HSE06 gives Mn2V3GaS8 (space group R-3m) (remark: not the ground state; doubtful) a calculated band gap of 1.23 eV.
LDA gives ordered ZnVSe1.5S1.5 (space group Pm) a density of states within about 0.2 eV of the Fermi level of 0.525 states/eV per atom, a spin polarisation near the Fermi level of 78.20 % and a largest spin moment on one atom of 1.147 μB.
HSE06+D3 predicts that HfSn3S6Se2 (space group P3m1) ((10-10) plane strained biaxially by +1.5%) has a lattice constant c of 25.10 Å, a density of 4.936 g/cm³, a mean distance to the nearest neighbour of 2.577 Å, a shortest distance from Hf to its first shell of neighbours of 2.541 Å, a longest distance from Hf to its first shell of neighbours of 2.558 Å and a strain normal to the (10-10) plane of -0.424 %.
PBEsol gives ZnO (zinc oxide) (space group P3m1) (under biaxial strain of +3.6% in the (0001) plane, other dimensions fixed) an electron effective mass of 0.11 m_e. In experiments on unstrained ZnO (wurtzite, P63mc), the electron mass is 0.29 m_e (polaron mass, cyclotron resonance).
r²SCAN gives Mn6FeGaC2 (space group Fm-3m) a magnetic moment of 2.16 μB/atom.
HSE06+D3(BJ) predicts that MoSeTe (space group P-3m1) has a calculated band gap of 0.80 eV.
PET-OMat-S (machine-learned potential) gives NbIrAgAl (space group P42/mmc) a bulk modulus of 177 GPa.
rev-vdW-DF2 predicts that ZrSi4C3Ge2 (space group Imm2) has a formation energy of 0.09 eV/atom.
r²SCAN gives Y4AlSiNO8 (space group P21/c) a formation energy of -3.46 eV/atom.
optB86b-vdW gives HfZr2Se6 (space group P-31c) (remark: doubtful: it includes the strain energy of another functional's geometry) a formation energy of -1.36 eV/atom.
r²SCAN predicts that Sr4Ni3PdIn4 (space group Pm) ((010) plane strained biaxially by -1%) has a lattice constant a of 7.452 Å, a lattice constant b of 4.561 Å, a lattice constant c of 8.295 Å, a density of 6.434 g/cm³, a mean distance to the nearest neighbour of 2.848 Å and a shortest distance from In to its first shell of neighbours of 2.661 Å.
r²SCAN gives CoPtPdCu (space group F-43m) a volume of 13.5 Å³/atom.
r²SCAN predicts that inverse Heusler Mn2CoAl (strained +1.8% in shear between [110] and [001]) (remark: doubtful) has an energy relative to the unstrained cell of 1.510 meV/atom and a shear stress of 2.043 GPa.
PBEsol predicts that PbHg4S5 (space group I4/mmm) has a volume of 21.4 Å³/atom.
LDA gives SnZnSSe (space group R3m) a calculated smallest direct gap of 0.945 eV.
PBEsol gives Hf2ZrCo (space group Cmc21) (-2.4% uniaxial strain along [100]) a volume of 18.5 Å³/atom.
r2SCAN+D3(BJ) predicts that TiSOCl6 (space group P-1) has a volume of 24.3 Å³/atom.
r²SCAN predicts that CuIn4ScO8 (space group F-43m) (on the lattice of CuIn4AlO8) has a mean distance to the nearest neighbour of 2.057 Å and a mean distance from the Sc site to its 4 nearest neighbours of 2.018 Å.
r²SCAN gives ordered Mg0.6Cd0.2Zn0.2Se0.2Te0.8 (space group Cm) a hole mass (harmonic mean over directions) of 0.572 m_e, a shear modulus (Hill average) of 15.74 GPa, a Young's modulus (Hill average) of 41.89 GPa, a Poisson's ratio (Hill average) of 0.331 and a longitudinal speed of sound in a polycrystal of 3.748 km/s.
PBEsol gives FeCo3Al2 (space group P4/mmm) (under uniaxial strain of +1% in the [001] direction, other dimensions fixed) a magnetic moment of 0.85 μB/atom.
PBEsol predicts that PbAl2ZrO6 (space group R32) has a lowest optical phonon at the zone centre (negative if imaginary) of -230.8 cm⁻¹.
PBEsol predicts that Fe5Al4Ge (space group P4/mmm) has an elastic constant C13 of 141.8 GPa, an elastic constant C33 of 297.9 GPa, an elastic constant C44 of 143.0 GPa, a largest spin moment on one atom of 0.785 μB, a Poisson's ratio (Hill average) of 0.259 and a longitudinal speed of sound in a polycrystal of 7.218 km/s.
MACE-MPA-0 (machine-learned potential) predicts that Ti4AuAsP2 (space group P-6m2) has a shear modulus (Hill average) of 49.77 GPa, a Young's modulus (Hill average) of 129.2 GPa, an elastic constant C11 of 145.2 GPa, an elastic constant C12 of 66.67 GPa, an elastic constant C13 of 93.49 GPa and an elastic constant C33 of 185.9 GPa.
PBEsol gives Zr4Ti4Ag3Au (space group I4mm) a density of states within about 0.4 eV of the Fermi level of 0.887 states/eV per atom.
SOGGA gives Mg2TiNbIr2Zn2 (space group P-4m2) a volume of 15.1 Å³/atom.
HSE06 predicts that Co6Fe3Al2In (space group Immm) has a density of states within about 0.4 eV of the Fermi level of 0.329 states/eV per atom, a spin polarisation near the Fermi level of -25.32 % and a largest spin moment on one atom of 3.212 μB.
HSE06 predicts that TlNiGaF6 (space group P312) has a largest spin moment on one atom of 1.790 μB.
AM05+U predicts that TiO2 (space group P3121) has an electron effective mass of 1.33 m_e. Experiment gives TiO2 (anatase, I41/amd) an electron mass of 1 m_e (smallest effective mass, slightly oxygen-deficient).
r²SCAN gives CaScMn2Ge2 (space group P-3m1) a magnetic moment of 1.23 μB/atom.
MACE-MPA-0 (machine-learned potential) gives Sr4CuAuSb2 (space group P4/mmm) (lattice parameters set to Sr4CuAuBi2 values) a shear modulus (Hill average) of 16.05 GPa, a Young's modulus (Hill average) of 39.59 GPa, an elastic constant C11 of 44.90 GPa, an elastic constant C12 of 20.70 GPa, an elastic constant C13 of 8.95 GPa and an elastic constant C33 of 55.95 GPa.
MGGAC predicts that CO2 (carbon dioxide) (space group Pnma) has an electron effective mass of 0.73 m_e.
HSE06 predicts that inverse perovskite Sr3SnO has an onset of strong absorption (10 per μm) of 1.369 eV, a reflectance at 589 nm of 32.57 %, a refractive index at 589 nm of 3.211, an extinction coefficient at 589 nm of 1.146, a refractive index at 193 nm of 0.960 and an extinction coefficient at 193 nm of 1.237.